DFT results

NiTaSi₂ [No. 25]
functional: SCAN
DOS within ~0.4 eV of EF: 0.385 states/eV per atom

Ga3V3N8 [P-6], -1.5% uniaxial strain along [0001]
functional: AM05
remark: doubtful
DOS within ~0.4 eV of EF: 0.153 states/eV per atom

HfSi₇C₄Ge₄ [No. 156]
functional: LDA
DOS within ~0.4 eV of EF: 0.296 states/eV per atom

WTi3O8 [P2/m]
functional: PBEsol
remark: doubtful
DOS within ~0.4 eV of EF: 0.401 states/eV per atom

Re4SSe5Te2 [Pm]
functional: PBE
DOS within ~0.4 eV of EF: 0.299 states/eV per atom

Mo₂Ti₅C₃N₄ [No. 44]
functional: vdW-DF-cx
remark: doubtful: the average over energy may be far from the value at the Fermi level itself, and can even change the other way
DOS within ~0.4 eV of EF: 0.407 states/eV per atom

W₃TaSi₈ [No. 47], biaxial ε∥ = +3%, (001) plane
functional: LDA
DOS within ~0.4 eV of EF: 0.229 states/eV per atom

NiCo₈Fe₂Mn [No. 35], ε_biax = -3.6% in the (001) plane, all other strains zero
functional: PBE
DOS within ~0.4 eV of EF: 1.284 states/eV per atom
electron spin polarization in an energy window around EF: -23.15 %
largest local spin magnetic moment μ_spin: 2.222 Bohr magnetons
direction-averaged in-plane stress σip (positive for tension): -16.72 GPa